[B3LYP-D4/C-PCM] second intermediate in the aqueous cleavage of the Si-O bond of Si(OH)3-OB(OH)3⁻ (a cluster model of borosilicate glass) by water (helped by NH3), 3 further explicit waters, etchant at 1 mol/L, associative path; at this point: adduct: length of the Si–O bond to the leaving group = 1.943 angstrom
[ωB97X-D3(BJ)] transition state of the gas-phase ligand exchange Co(acac)2 + SiH2I2 → Co(acac)I + SiH2IOC(CH3)(CHC(CH3)(O)), quartet path, step 2 of 2; acac: acetylacetonate: Si–O distance (bond formed in the reaction) = 1.82 angstrom, Si-O MBO (bond formed on reaction) = 0.66
[B3LYP-D4/C-PCM] intermediate in the aqueous cleavage of the Si-O bond of SiH2(SiH3)-OH (a cluster model of silicon) by water (helped by H3PO4), 3 further explicit waters, etchant at 1 mol/L, associative path; at this point: adduct: length of the Si–O bond to the leaving group = 1.900 angstrom
[B3LYP-D4/C-PCM] second transition state in the aqueous cleavage of the Si-O bond of Si(OSi(OH)3)2(OH)-OSi(OH)3 (a cluster model of SiO2) by H3PO4, 3 further explicit waters, etchant at 1 mol/L, associative path; at this point: H transfer: length of the Si–O bond to the leaving group = 1.843 angstrom, imaginary frequency (absolute value) = 535 cm-1
[B3LYP-D4/C-PCM] transition state 3 of the SiF3-OSiH3 + OH⁻ reaction in water (Si–O scission pathway, cluster model of SiO2), 2 further explicit waters, etchant at 1 mol/L, associative path; at this point: Si-O breaks and 2 H transfers: length of the Si–O bond to the leaving group = 1.865 angstrom, imaginary frequency (absolute value) = 786 cm-1
[B3LYP-D4/C-PCM] third transition state in the aqueous cleavage of the Si-O bond of SiF3-OSiH3 (a cluster model of SiO2) by NH2OH (by its O), 3 further explicit waters, etchant at 1 mol/L, associative path; at this point: Si-O forms: length of the Si–O bond to the leaving group = 1.661 angstrom, imaginary frequency (absolute value) = 56 cm-1, bond-forming Si–O distance = 2.969 angstrom, angle between the incoming and leaving groups at the reaction center = 178 deg
[B3LYP-D4/C-PCM] first transition state in the aqueous cleavage of the Si-O bond of Si(OH)3-OC2H5 (a cluster model of deposited SiO2) by water, 3 further explicit waters, in pure water, associative path; at this point: Si-O forms: length of the Si–O bond to the leaving group = 1.663 angstrom, imaginary frequency (absolute value) = 94 cm-1, bond-forming Si–O distance = 2.176 angstrom, angle between the incoming and leaving groups at the reaction center = 83 deg
[B3LYP-D4/C-PCM] first intermediate (IM1) of the aqueous Si(OH)3-OSiH3 + H3PO4 reaction (Si–O cleavage, SiO2 cluster model), 2 further explicit waters, etchant at 1 mol/L, associative path; at this point: adduct: length of the Si–O bond to the leaving group = 1.710 angstrom
[B3LYP-D4/C-PCM] the second intermediate in the aqueous cleavage of the Si-O bond of Si(NH2)2(OH)-OSiH3 (a cluster model of silicon oxynitride) by HO2⁻ (keeping its O-O bond), 3 further explicit waters, etchant at 1 mol/L, associative path; at this point: adduct: length of the Si–O bond to the leaving group = 1.744 angstrom
[B3LYP-D4/C-PCM] second intermediate in the aqueous cleavage of the Si-O bond of Si(OSiH3)2(OH)-OH (a cluster model of SiO2) by F⁻ with NH4⁺, 3 further explicit waters, etchant at 1 mol/L, its parts already together, associative path; at this point: adduct: length of the Si–O bond to the leaving group = 1.662 angstrom, new Si–F bond length = 1.721 angstrom, angle between the newly formed bond and the leaving-group bond = 92 deg
[B3LYP-D4/C-PCM] intermediate in the aqueous cleavage of the Si-O bond of Si(CH2OH)(OH)2-OSiH3 (a cluster model of a low-k film or a silane's monolayer) by acid hydrolysis with H3O⁺, 3 further explicit waters, etchant at 1 mol/L, associative path; at this point: adduct: length of the Si–O bond to the leaving group = 1.869 angstrom